Simulation summary

## V2GeN in P6_3/mmc, #194
PET-OMat-S (machine-learned potential) results
bulk modulus B: 177 GPa